PBEsol run on indium tungsten oxide In₆WO₁₂ (space group R3̄), (0001)-plane biaxial strain: -1.5% finished: strain energy = 4.521 meV/atom, mean in-plane stress (negative in compression) = -4.004 GPa
r2SCAN+D4 run on BaHBrCl (space group Pm), +1% biaxial strain in the (001) plane, other dimensions held finished: strain energy = 1.140 meV/atom, mean in-plane stress (negative in compression) = 0.671 GPa
PET-OMat-S (machine-learned potential) run on CuCrO₂ (copper(I) chromite) (space group Cmcm), -1.5% uniaxial strain parallel to [100] (remark: doubtful) finished: strain energy = 1.460 meV/atom, uniaxial stress (+ tensile, − compressive) = -2.863 GPa
PET-OMat-S (machine-learned potential) run on cubic cadmium(II) telluride, +3% uniaxial strain parallel to [110] finished: strain energy = 3.708 meV/atom, uniaxial stress (+ tensile, − compressive) = 1.121 GPa
CHGNet 0.3.0 (machine-learned potential) run on ZnO (zinc(II) oxide) (space group I4cm), (110)-plane biaxial strain: -4.5% finished: strain energy = 31.01 meV/atom, mean in-plane stress (negative in compression) = -7.961 GPa
MEAM (force field) run on α-titanium, -1% uniaxial strain parallel to [112̄0] finished: strain energy = 0.694 meV/atom, uniaxial stress (+ tensile, − compressive) = -1.278 GPa
PBEsol run on AuCl (gold monochloride) (space group I4₁/amd), (001)-plane biaxial strain: +3% finished: strain energy = 2.849 meV/atom, mean in-plane stress (negative in compression) = 0.680 GPa
MS-B86bl run on indium gallium aluminum nitride In₂GaAlN₄ (space group P4̄2m), (001)-plane biaxial strain: -2% finished: strain energy = 7.243 meV/atom, mean in-plane stress (negative in compression) = -4.118 GPa